[PBE+D3(BJ)] Ga4Se3S (P3m1), point defect S(i)⁰, under -2.4% of biaxial strain in the (0001) plane, 32-atom cell, from the pure elements: formation energy E_f = 1.49 eV